- B2H6 on clean MgO(100), intact molecule, surface coverage 0.71 nm^-2: r²SCAN+rVV10 (remark: at best metastable, as a reacted form is lower in r2SCAN+rVV10) substrate deformation energy E_def,sub 0.01 eV, adsorbate distortion energy 0.01 eV, adsorbate-surface interaction energy relative to the deformed fragments -0.35 eV, adsorption energy contribution from nonlocal vdW correlation -0.17 eV
- SiOCH, modeled as methylated amorphous SiO2 with 2.8 Si-CH3 and 1.4 OH per nm², reaction Ru(tmm)(CO)3 → Ru(tmm)(CO)2* + CO (Ru(tmm)(CO)3 = tricarbonyl(trimethylenemethane)ruthenium) at a full inhibitor layer of butyltrihydroxysilane (bound by Si(nBu)(OH)3 → SiC4H11O3* + H*; 2.8 per nm²), slab cell with a surface area of 1.45 nm²: rev-vdW-DF2//r²SCAN+rVV10 (remark: not checked against measurements; a surface atom is drawn up, over an unknown barrier; one patch of a glass that a learned potential made; the slab may have a lower form) ΔE, separated reactants → adsorbed products 1.42 eV, overall energy change of reaction from isolated reactants to isolated products 1.42 eV
- hexagonal ruthenium (Ru) in P63/mmc, #194, C at a vacancy trap site, carbon with 5 Ru in its first coordination shell: r2SCAN minimum C-Ru distance 1.98 angstrom, d(C–V_Ru) with the vacancy at the nearest ideal Ru site 1.57 angstrom
- bare W(110), ordered monolayer of the amine C10H6F17N (R-NH2 → RNH2*, R = 1H,1H,2H,2H-perfluorodecyl), 3.54 molecules per nm², 1 per cell: rev-vdW-DF2 (remark: not checked against measurements) SAM formation energy per molecule vs the unfunctionalized surface and gas-phase precursor (negative if exothermic) -1.88 eV, ΔE_rxn per unit area (vs uncoated surface + gas, negative if exothermic) -6.6 eV/nm², work function of the bare surface 5.07 eV
- gaseous CH2FCl, name: chlorofluoromethane: ωB97X-D3(BJ) hydrogen–carbon–hydrogen angle 112 deg
- reaction Al(Cp)* → Al* + (Cp)* on Al-terminated RuAl(100): harmonic transition-state theory on rev-vdW-DF2 (remark: this method missed its lab check on barriers; DFT didn't follow the whole path) log10 kf(200 °C) in s⁻¹ 9.5, log10 kf(300 °C) in s⁻¹ 9.9, log10 kf(400 °C) in s⁻¹ 10.3, log10 of the reverse rate constant in s⁻¹ at 300 °C, per site at unit coverages 7.1, log10 of the reactive sticking coefficient at 300 °C 0.0
- HCl* → Cl* + H* on N-precovered Mo(110) (8.0 N/nm²), lateral cell area: 1.12 nm²: r²SCAN+rVV10//rev-vdW-DF2 (remark: the same calculation in rev-vdW-DF2 missed its lab check on clean surfaces' barriers) Ea of the reverse step, with the products adsorbed apart as the reference 1.84 eV
- non-crystalline In–Ga–Zn oxide with [In]:[Ga]:[Zn] = 1:3:6, O atom (neighbours Zn at 1.91 Å (which has 3 O), Zn at 1.96 Å (5 O), In at 2.08 Å (4 O); 2.77 Å from the defect) at an O vacancy (charge 0; the missing O was bonded to 1 In, 1 Ga and 2 Zn; nearest metals Ga at 1.7 Å, Zn at 1.7 Å, Zn at 1.9 Å, In at 2.8 Å and Ga at 3.5 Å): r²SCAN with half a core hole (remark: such values missed their lab check; a learned potential made the glass) O K-edge onset energy relative to that of the same atom in the defect-free cell -0.64 eV, O K-edge absorption centroid shift relative to the same atom without the defect 0.12 eV
- gallium nitride (GaN), Pd atom occupying a Ga lattice site (PdGa), total magnetic moment 2 μB for q = +1 and 3 μB for q = 0: HSE06 ε(0/+1) − Ev 0.55 eV, donor ionization energy (0/+1) 2.66 eV
- amorphous InGaZnO4 of low density (5.53 g/cm³), O atom (bonded to 2 In and 1 Ga; 3.81 Å from the defect) at interstitial H (charge +1; as a hydroxyl; nearest metals Ga at 2.3 Å, In at 2.8 Å, In at 2.9 Å, In at 3.2 Å and In at 3.3 Å): HSE06 on r²SCAN geometries (remark: such values missed their lab check; a learned potential made the glass) C_Q(¹⁷O) 6.27 MHz
- bixbyite yttria, Na atom occupying an Y lattice site (NaY), Wyckoff 8a site, 6-fold coordinated by O, mean neighbour distance 2.28 Å: DD-RSH-CAM 300 K emission peak width (FWHM) for capture of a CBM electron by the -1 charge state 0.73 eV
- MnP-type NiSi in Pnma, Ru on Ni's site: r2SCAN (remark: not checked against measurements) defect relaxation volume 5.4 Å^3, dE_f/dε for biaxial strain in the (001) plane, tension positive -5 meV/%, strain derivative of the defect formation energy under uniaxial tension along [100] -33 meV/%